Simulation summary

orthorhombic MoFePt$_{2}$ [Pmmm, no. 47] was studied in EAM (force field), where its volume per atom equals 14.3 Å3/atom. monoclinic ordered InP$_{0.5}$As$_{0.5}$ [Cm, no. 8] (+0.8% (001) biaxial strain) was studied in GFN1-xTB (tight binding), where its strain energy per atom equals 1.064 meV atom⁻¹ and its average in-plane stress (tensile positive) equals 0.776 GPa. Within r2SCAN+rVV10, trigonal Sc$_{2}$Ge$_{2}$Te$_{5}$ [P$\bar{3}$m1, no. 164] is found to have a computed band gap of 0.77 eV. Within rev-vdW-DF2, LaScB6C6 [R3m] is found to have a density of electronic states g(E) within roughly 0.4 eV on either side of the Fermi level of 0.231 states/eV per atom.